First-principles data

According to r²SCAN, AuAgSn3 (space group C2) (+3% uniaxial strain along [100]) has a lattice constant a of 12.12 Å, a b-axis length of 6.294 Å, a unit-cell edge length c of 6.252 Å, a calculated density of 9.217 g/cm^3, a mean nearest-neighbor separation of 2.825 Å and a min. Au–1NN distance of 2.799 Å.
At the GGA-PBEsol level, a sheet of Hf3ZrSSe7 shows a lattice constant a of 3.705 Å, a b-axis length of 12.82 Å, a mean nearest-neighbor separation of 2.626 Å and a thickness between the outermost atoms of 3.205 Å.
According to GGA-PBEsol, CCrNTi (space group Cm, No. 8) ((001) in-plane biaxial strain of +2%) has a lattice constant a of 5.163 Å, a b-axis length of 3.050 Å, a unit-cell edge length c of 5.005 Å, a calculated density of 5.666 g/cm^3, a mean nearest-neighbor separation of 2.074 Å and a min. Cr–1NN distance of 2.047 Å.
According to GGA-PBE, TaMo intermetallic (space group Cmmm, No. 65) ((001) in-plane biaxial strain of +0.8%) has a lattice constant a of 3.259 Å, a b-axis length of 4.707 Å, a unit-cell edge length c of 4.442 Å, a calculated density of 13.49 g/cm^3, a mean nearest-neighbor separation of 2.755 Å and a min. Mo–1NN distance of 2.755 Å.
At the rev-vdW-DF2 level, the tantalum rhenium selenide TaReSe4 (space group P-3m1, No. 164) (pressurized to 6 GPa) shows a lattice constant a of 3.322 Å, a unit-cell edge length c of 24.09 Å, a calculated density of 9.853 g/cm^3, a mean nearest-neighbor separation of 2.543 Å and a ⟨d⟩ from the Se site to its 3 NNs of 2.544 Å.
According to GGA-PBE, ordered Hf0.5Zr0.5O2 (space group P21, No. 4) ((100) in-plane biaxial strain of -0.8%) has a lattice constant a of 5.196 Å, a b-axis length of 5.176 Å, a unit-cell edge length c of 5.309 Å, a calculated density of 7.874 g/cm^3, a mean nearest-neighbor separation of 2.083 Å and a min. Hf–1NN distance of 2.042 Å.
According to GGA-PBE, C2FV3 (space group P-4m2, No. 115) has a lattice constant a of 2.777 Å, a unit-cell edge length c of 8.083 Å, a calculated density of 5.216 g/cm^3, a mean nearest-neighbor separation of 2.104 Å, a min. V–1NN distance of 2.057 Å and a longest V–X distance (X = first-shell neighbor) of 2.221 Å.
According to PBE+U, the rubidium indium nickel fluoride RbInNi2F10 (space group Pmma, No. 51) has a lattice constant a of 7.804 Å, a b-axis length of 7.383 Å and a unit-cell edge length c of 6.522 Å.
According to GGA-PBEsol, ordered Hf0.25Zr0.25Ti0.5N (space group Pmm2, No. 25) has a lattice constant a of 3.037 Å, a b-axis length of 5.241 Å, a unit-cell edge length c of 5.262 Å, a calculated density of 8.358 g/cm^3 and a mean nearest-neighbor separation of 2.166 Å.
According to GGA-PBEsol, ZnSiO3 (space group Ibam) (+3% biaxial strain in the (001) plane) has a lattice constant a of 9.653 Å, a b-axis length of 11.28 Å, a unit-cell edge length c of 5.383 Å, a calculated density of 3.206 g/cm^3, a mean nearest-neighbor separation of 1.707 Å and a min. O–1NN distance of 1.642 Å. Measurements on unstrained ZnSiO3 (amorphous) find a density of 3.86 g/cm³ (glass).
At the GGA-PBEsol level, Fe7PtPd6 intermetallic (space group P4/mmm, No. 123) shows a lattice constant a of 2.672 Å, a unit-cell edge length c of 25.93 Å, a calculated density of 10.98 g/cm^3, a mean nearest-neighbor separation of 2.645 Å, a min. Pt–1NN distance of 2.653 Å and a longest Pt–X distance (X = first-shell neighbor) of 2.672 Å.
At the GGA-PBEsol level, MnFe2Ni9 intermetallic (space group Cmmm, No. 65) ((001) in-plane biaxial strain of +1.6%) shows a lattice constant a of 5.027 Å, a b-axis length of 15.07 Å, a unit-cell edge length c of 3.431 Å, a calculated density of 8.878 g/cm^3, a mean nearest-neighbor separation of 2.458 Å and a min. Mn–1NN distance of 2.488 Å.
At the GGA-PBEsol level, MgPb intermetallic (space group Pmma, No. 51) ((001) in-plane biaxial strain of -1.5%) shows a lattice constant a of 5.254 Å, a b-axis length of 3.491 Å, a unit-cell edge length c of 5.393 Å, a calculated density of 7.772 g/cm^3, a mean nearest-neighbor separation of 3.155 Å and a min. Mg–1NN distance of 3.155 Å.
According to DFT-LDA, Al3As2P (space group I-4m2, No. 119) has a lattice constant a of 3.946 Å, a unit-cell edge length c of 16.70 Å, a calculated density of 3.342 g/cm^3, a mean nearest-neighbor separation of 2.406 Å, a min. Al–1NN distance of 2.378 Å and a longest Al–X distance (X = first-shell neighbor) of 2.434 Å.
At the GGA-PBE level, tetragonal BaTiO3 (space group P4mm) shows a lattice constant a of 3.996 Å, a unit-cell edge length c of 4.227 Å, a calculated density of 5.735 g/cm^3, a mean nearest-neighbor separation of 2.093 Å, a min. Ti–1NN distance of 1.815 Å and a longest Ti–X distance (X = first-shell neighbor) of 2.009 Å. Experimentally, BaTiO3 (P4mm) has a = 3.98, c = 4.018 Å (tetragonal) and a density of 6.08 g/cm³.
At the DFT-LDA level, CNZr2 (space group C2/m, No. 12) (ε_[010] = -2.4%, uniaxial) shows a lattice constant a of 12.26 Å, a b-axis length of 3.130 Å, a unit-cell edge length c of 7.812 Å, a calculated density of 7.256 g/cm^3, a mean nearest-neighbor separation of 2.254 Å and a min. C–1NN distance of 2.242 Å.
According to GGA-PBEsol, Fe2Co3Ni3 intermetallic (space group P4mm, No. 99) has a lattice constant a of 3.488 Å, a unit-cell edge length c of 6.962 Å, a calculated density of 9.107 g/cm^3 and a mean nearest-neighbor separation of 2.455 Å.
According to rev-vdW-DF2, Au2CRh2Se (space group P4mm, No. 99) has a lattice constant a of 3.646 Å, a unit-cell edge length c of 7.471 Å, a calculated density of 11.55 g/cm^3 and a mean nearest-neighbor separation of 2.245 Å.
According to r²SCAN, ClI2K3 (space group P-3m1, No. 164) ((11-20) in-plane biaxial strain of +2.4%) has a lattice constant a of 4.882 Å, a unit-cell edge length c of 12.14 Å, a calculated density of 2.754 g/cm^3, a mean nearest-neighbor separation of 3.379 Å, a min. K–1NN distance of 3.239 Å and a longest K–X distance (X = first-shell neighbor) of 3.571 Å.
According to r²SCAN, the strontium lanthanum copper oxide SrLaCuO4 (space group I4mm, No. 107) ((001) in-plane biaxial strain of -3%) has a lattice constant a of 3.729 Å, a unit-cell edge length c of 12.91 Å, a calculated density of 6.551 g/cm^3, a mean nearest-neighbor separation of 2.125 Å, a min. La–1NN distance of 2.377 Å and a longest La–X distance (X = first-shell neighbor) of 2.656 Å.
At the GGA-PBEsol level, Ni3Si (space group Pm-3m) shows a lattice constant a of 3.462 Å, a calculated density of 8.173 g/cm^3 and a mean nearest-neighbor separation of 2.448 Å. Measurements on it find a = 3.506 Å (β1, AuCu3 type) and a density of 7.87 g/cm³.
At the GGA-PBE level, a 2D form of BiGeSbTe4 shows a lattice constant a of 4.324 Å, a mean nearest-neighbor separation of 3.025 Å and a thickness between the outermost atoms of 10.96 Å.
At the GGA-PBE level, MgZnO2 (space group R-3m) shows a lattice constant a of 3.042 Å, a unit-cell edge length c of 14.81 Å, a calculated density of 5.108 g/cm^3 and a mean nearest-neighbor separation of 2.135 Å.
At the GGA-PBE level, As2In4NP (space group Pm, No. 6) shows a lattice constant a of 6.750 Å, a b-axis length of 4.116 Å, a unit-cell edge length c of 7.173 Å, a calculated density of 5.451 g/cm^3, a mean nearest-neighbor separation of 2.416 Å and a β (conventional cell) of 90.39 °.